DFT results

Ir(111)-(2×2)-O (θ = 1/4, fcc sites), surface Ir atom (bonded to 9 Ir, and to O of the adsorbate; 1.2 Å below the adsorbate-free surface's top heavy atom) beside intact adsorbed H2O, areal coverage of 0.98 per square nanometer by r2SCAN on r2SCAN+rVV10 geometries => Bader charge of Ir (ground state) 0.11 e, Bader charge of Ir (with the core hole, counting its charge) -0.05 e